First-principles data

formula & space group & system & functional & remark & result \\
\hline
Σ31 (7-32)[11-2] symmetric tilt grain boundary in bcc Nb & - & - & RPBE & the same calculation in r2SCAN missed its lab check & grain boundary energy 1.011 J/m² \\
bare Mo(110) substrate & - & ordered monolayer of the phosphonic acid C18H39O3P (R-PO(OH)2 → RPO3H* + ½ H2, R = octadecyl), 3.58 molecules per square nanometre, with 1 in the computational cell & optB88-vdW on rev-vdW-DF2 geometries & not checked against measurements; noisy by about 0.05 eV & work function of the uncoated surface 4.85 eV \\
Tm-doped monoclinic Hf0.5Zr0.5O2 (P21/c) with Tm on 18.8% of cation sites and charge-compensating vacancies on 4.69% of O sites & - & zero stress, one Hf13Zr13Tm6O61 special quasirandom structure (SQS) & r2SCAN+rVV10 & - & mean static permittivity (at fixed strain) 17.4; lowest principal static permittivity (at fixed strain) 15.5; middle principal static permittivity (at fixed strain) 17.9; highest principal static permittivity (at fixed strain) 18.9 \\
NH3* → NH2* + H* on Si-terminated TiSi(210) (b < c < a) & - & - & RPBE//rev-vdW-DF2 & not checked against measurements & reaction energy (each species adsorbed separately) 0.43 eV \\
amorphous InGaZnO4 cooled from the melt at 270 K/ps & - & O atom (neighbours Zn at 1.98 Å (which has 4 O), Zn at 2.11 Å (3 O), In at 2.13 Å (6 O), In at 2.16 Å (5 O); 2.82 Å from the defect) at an O vacancy (charge 0; the missing O was bonded to 2 In and 1 Zn; nearest metals Zn at 1.7 Å, In at 1.8 Å, In at 2.3 Å, Ga at 3.2 Å and Ga at 3.2 Å) & LAK on r2SCAN geometries & such values missed their lab check; a learned potential made the glass & quadrupole coupling C_Q of ¹⁷O 2.94 MHz; field-gradient asymmetry η 0.67 \\
zinc-blende InAs & F-43m & at 300 K within the relaxation time approximation & PBEsol (partly with r2SCAN force constants) + Boltzmann transport (3- and 4-phonon and isotope scattering) & the host's gap nearly or wholly closes in this functional & phonon mean free path (below which 10% of the heat is carried) 21 nm; phonon mean free path (below which 50% of the heat is carried) 340 nm; phonon mean free path (below which 90% of the heat is carried) 2600 nm \\
unimolecular decomposition RhF5⁻ → F + RhF4⁻ in vacuum & - & - & ωB97M-V//ωB97X-D3(BJ) & not checked against measurements & dissociation energy at 0 K 2.31 eV \\
water-induced Si–N bond scission in aqueous Si(OH)3-N(CH3)2 (a molecular model of SiCN) & - & pure water, 3 explicit water molecules added, via the associative pathway & ωB97M-V/SMD//B3LYP-D4 & this method missed its lab check & Gibbs energy of the reactant complex relative to the separated reactants (25 °C) 1.2 kJ/mol; Gibbs energy of the first transition state relative to the separated reactants (Si-O forms and 2 H transfers, 25 °C) 49.0 kJ/mol; Gibbs energy of the intermediate relative to the separated reactants (adduct, 25 °C) -19.1 kJ/mol; Gibbs energy of the second transition state relative to the separated reactants (Si-N breaks and H transfer, 25 °C) -2.5 kJ/mol; Gibbs energy of the product complex relative to the separated reactants (25 °C) -54.2 kJ/mol \\
MoSi2 & I4/mmm & H atoms dispersed at random in the lattice interstices, c = 3.2/100 per lattice site & DFT (PBEsol) & - & density 6.30 g/cm³; volume change from the perfect crystal with as many sites (uncertain by 0.5 points or more) 0.7 % \\
an isolated pair of neutral Cu and Pb atoms & - & lowest electronic state found & scalar-relativistic r2SCAN & - & energy of the next electron configuration found above the lowest (0.35 Å apart) 0.34 eV; energy of the next electron configuration found above the lowest (0.9 Å apart) 0.70 eV; energy of the next electron configuration found above the lowest (1 Å apart) 0.96 eV; energy of the next electron configuration found above the lowest (1.1 Å apart) 0.38 eV; energy of the next electron configuration found above the lowest (1.4 Å apart) 0.85 eV; energy of the next electron configuration found above the lowest (1.5 Å apart) 0.36 eV \\
amorphous Si3N4 with 4.3 NH2 and 4.3 NH per nm² & - & reaction C3H8Cl2NSi* + H* → C3H9Cl2NSi at a full inhibitor layer of trichloro(propyl)silane (bound by Si(nPr)Cl3 + H* → SiC3H7Cl2* + HCl; 2.6 per nm²), 1.16 nm² cell & ωB97M-V//r2SCAN+rVV10 & r2SCAN+rVV10 missed its lab check on layers' densities and losses; its edge-sharing tetrahedra may be unusually reactive; one patch of a glass that a learned potential made; other bonds change too; the slab has a lower form & reaction energy (to the adsorbed products) 2.41 eV; reaction energy (to the separated products) 3.46 eV; desorption energy of the gaseous product 1.05 eV \\
β-Ga2O3 & - & native Ga interstitial, spin state with total moment 1 μB for defect charge +2 and 0 μB for defect charge +1 & hybrid DFT (HSE06) & one charge is never the lowest (negative U); the host also self-traps holes; such values missed their lab check & emission width at 0 K (hole capture at charge +1) 0.57 eV \\
Al(CH3)2ClF* → Al(CH3)2F* + Cl* on Al/Ir-terminated IrAl(110) & - & - & optB88-vdW//rev-vdW-DF2 & this method puts whole depositions too far uphill & reaction energy (each species adsorbed separately) -0.46 eV \\
amorphous In-Ga oxide (In:Ga = 1:5) & - & metal atom (of those within 4 Å) whose 1s level changes most at an O vacancy (charge +2) & HSE06 on r2SCAN geometries & such values missed their lab check; a learned potential made the glass; some sites include a lasting rearrangement of the glass & size of the quadrupole coupling C_Q of ⁷¹Ga (mean over 6 sites where that is Ga) 23.3 MHz; size of the quadrupole coupling C_Q of ⁷¹Ga (lowest of 6 sites where that is Ga) 11.0 MHz; size of the quadrupole coupling C_Q of ⁷¹Ga (highest of 6 sites where that is Ga) 35.7 MHz; scatter (1σ) of the size of the quadrupole coupling C_Q of ⁷¹Ga (over 6 sites where that is Ga) 8.4 MHz \\
anatase TiO2 & - & C interstitial, at the energy minimum of the migration path & hybrid DFT (HSE06) & not checked against measurements & lowest principal value of the elastic dipole (positive if it expands the crystal) (charge +4, Fermi level at the valence band top) 17.2 eV; middle principal value of the elastic dipole (positive if it expands the crystal) (charge +4, Fermi level at the valence band top) 18.9 eV; highest principal value of the elastic dipole (positive if it expands the crystal) (charge +4, Fermi level at the valence band top) 20.6 eV \\
surface reaction CHCHCHCCO_ads → CHCHCH_ads + CCO_ads over Cu(111) & - & - & optB88-vdW//rev-vdW-DF2 & the same calculation in rev-vdW-DF2 missed its lab check & activation barrier from the adsorbed reactant 0.83 eV \\
amorphous mixed oxide of indium, gallium and zinc in the atomic proportions 1:1:4 & - & O atom (neighbours Ga at 1.86 Å (which has 4 O), Zn at 1.90 Å (4 O), Zn at 1.96 Å (4 O), Zn at 2.09 Å (5 O)), non-defective cell, melt-quench realization 1 & r2SCAN ΔSCF & not checked against measurements; a learned potential made the glass & core-level O 1s binding-energy shift (relative to its element's mean in the defect-free film) 0.12 eV \\
the aqueous cleavage of the Si-N bond of Si(NH2)3-NHSiH3 (a cluster model of silicon nitride) by acetic acid & - & 3 further explicit waters, etchant at 1 mol/L, an alternative to the lowest path found, associative path & ωB97M-V/SMD//B3LYP-D4 & this method missed its lab check; ωB97M-V's Si-N barriers are far below those from measured etch rates & Gibbs energy barrier at 25 °C (largest rise from the reactants or any minimum reached first) 97.1 kJ/mol \\
the reaction dmbd* → CH3C(CH)C(CH2)CH3* + H* on Ru/Si-terminated CsCl-type RuSi(110) & - & dmbd: 2,3-dimethylbutadiene & optB88-vdW//rev-vdW-DF2 & not checked against measurements & reaction energy (each species adsorbed separately) 0.44 eV \\
gas-phase reaction e + GeF2Br2 → GeF2Br + Br⁺ + 2e & - & - & PBE0-D3(BJ)//ωB97X-D3(BJ) & not checked against measurements & thermochemical threshold energy at 0 K 14.98 eV \\
HfO2 (polar orthorhombic, No. 29) doped with Nb on 3.12% of cation sites and N on 1.56% of anion sites & - & zero stress, one Hf31NbO63N special quasirandom structure (SQS) & DFT (PBEsol) & not checked against measurements & Hill bulk modulus 220 GPa; Hill shear modulus 113 GPa \\
reaction TiBr4* + SiCl3* → TiBr3* + SiBrCl3* on Si/Ti-terminated C54-TiSi2(131) (axes a < b < c) & - & - & harmonic transition-state theory on r2SCAN+rVV10//rev-vdW-DF2 & the same calculation in rev-vdW-DF2 missed its lab check on barriers; close to its periodic image, so may depend on the cell's size; further bonds break past the saddle & log10 of the forward rate constant in s⁻¹ (200 °C, per site at unit coverages) -3.2; log10 of the forward rate constant in s⁻¹ (300 °C, per site at unit coverages) -0.4; log10 of the forward rate constant in s⁻¹ (400 °C, per site at unit coverages) 1.5; log10 of the backward rate constant in s⁻¹ (300 °C, per site at unit coverages) 12.8 \\
YPt2B & P6_222 & r2SCAN-relaxed structure & r2SCAN + SOC + Boltzmann transport with a constant mean free path & not checked against measurements & transverse orbital magnetoresistance Δρ/ρ (averaged over three axes, with field times mean free path at 100 T nm) 2.7 %; transverse orbital magnetoresistance Δρ/ρ (averaged over three axes, with field times mean free path at 1000 T nm) 80 %; longitudinal orbital magnetoresistance Δρ/ρ (averaged over three axes, with field times mean free path at 100 T nm) 0.85 %; longitudinal orbital magnetoresistance Δρ/ρ (averaged over three axes, with field times mean free path at 1000 T nm) 14 % \\
solid Be(BH4)2 & - & chain structure, space group I41cd, 8 formula units per primitive cell & rev-vdW-DF2 & this method missed its lab check on differences between like compounds; melting and decomposition are ignored; this functional's sublimation energies depend on the pseudopotentials & log10 of the vapor pressure in Pa (-25 °C) -0.8; log10 of the vapor pressure in Pa (25 °C) 1.9; log10 of the vapor pressure in Pa (75 °C) 3.8; sublimation temperature at a vapor pressure of 1 Torr 303 K \\
Zn/Ta co-substituted wurtzite AlN with cation-site fractions of 4.17% Zn and 2.08% Ta & - & zero stress, one Al45Zn2TaN48 special quasirandom structure (SQS) & DFT-LDA & the same calculation in r2SCAN+rVV10 missed its lab check & optical permittivity perpendicular to c 4.64; optical permittivity along c 4.90 \\
HF/fluorinated α-Al2O3(0001), θ(HF) = 5.8 nm⁻², bridging F before adsorption 15.3 nm⁻² & - & 1.37 nm² slab cell & r2SCAN+rVV10 & a rebuilt layer, which a real surface needn't reach & mean Bader charge before the modification (surface Al bonded to 1 F of the added atoms) 2.60 e; mean Bader charge after the modification (surface Al bonded to 1 F of the added atoms) 2.61 e; mean length of the intact back bonds to F, O before the modification (surface Al bonded to 1 F of the added atoms) 1.900 Å; mean length of the intact back bonds to F, O after the modification (surface Al bonded to 1 F of the added atoms) 1.869 Å \\
amorphous SiO2 network averaging 1/6 OH group per Si atom (model stoichiometry Si36O75H6) & - & reaction Si-O + HCl → Si-Cl + H-O of one molecule with one Si-O bond, breaking one 1.64 Å bond, chosen for its low saddle-point energy, between an attacked Si with 4 O ligands and a leaving O linking 2 Si at an angle of 125° & r2SCAN on r2SCAN+rVV10 geometries & barely checked against measurements; the glass is a bond-switching model; probably about 0.2 eV too low, to judge by coupled cluster on molecules; the highest of 2 saddles; a higher saddle may lie on the way & transition-state energy (relative to the free gas and the empty glass) 0.89 eV; activation barrier (from the molecule's lowest state beside the bond) 1.08 eV \\
amorphous WO3 with 4.1 OH per nm² (a model of tungsten's native oxide) & - & reaction O-H* + MoOCl4 → O-MoOCl3* + HCl, 1.46 nm² cell, gas at 10 Pa & transition-state theory on HSE06-D3(BJ)//r2SCAN+rVV10 & r2SCAN+rVV10 missed its lab check on sticking probabilities; a lower path may exist; one patch of a glass that a learned potential made; the saddle may be that of another motion & log10 of the net rate per site in s⁻¹, ignoring competing reactions (150 °C) 3.6; log10 of the net rate per site in s⁻¹, ignoring competing reactions (250 °C) 3.0; log10 of the net rate per site in s⁻¹, ignoring competing reactions (350 °C) 2.5; log10 of the net rate per site in s⁻¹, ignoring competing reactions (450 °C) 2.2 \\
amorphous GaZnO_x (Ga/Zn = 1/5) & - & O vacancy (charge +1; the missing O was bonded to 1 Ga and 3 Zn; nearest metals Ga at 1.7 Å, Zn at 1.9 Å, Zn at 2.2 Å, Zn at 2.7 Å and Zn at 3.3 Å) & hybrid DFT (HSE06) & not checked against measurements; a learned potential made the glass; the structure isn't a minimum in HSE06 & energy relative to the mean of the two neighbouring charge states (positive if this form is never stable) 1.31 eV \\
free-standing (101) slab of polar orthorhombic (Pca21) ZrO2 with 8 cation layers & - & polar axis along c, 2 O per surface replaced by 2 F each, per 37 Å² cell & r2SCAN+rVV10 & not checked against measurements; it may have no barrier to the lower form; only metastable & effective coordination number in cation layer 1 (counted from the polarization's positive face) 5.9; effective coordination number in cation layer 2 (counted from the polarization's positive face) 7.0; effective coordination number in cation layer 3 (counted from the polarization's positive face) 6.7; effective coordination number in cation layer 4 (counted from the polarization's positive face) 6.4; effective coordination number in cation layer 5 (counted from the polarization's positive face) 6.5; effective coordination number in cation layer 6 (counted from the polarization's positive face) 6.2 \\
gas-phase dissociation PbMe4 → PbMe3 + CH3 & - & - & CCSD(T)//ωB97X-D3(BJ) & not checked against measurements & bond dissociation energy at 0 K 2.48 eV \\
gas-phase ion-pair formation e⁻ + RuCp(CO)2 → Ru(CO)2⁺ + Cp⁻ + e⁻ & - & - & r2SCAN-D4//ωB97X-D3(BJ) & not checked against measurements & thermochemical threshold energy at 0 K 9.94 eV \\